BEEF-vdW predicts that orthorhombic Mg3RuPd2InGe2 [Amm2, no. 38] has a density of states within about 0.2 eV of the Fermi level of 0.460 states/eV per atom.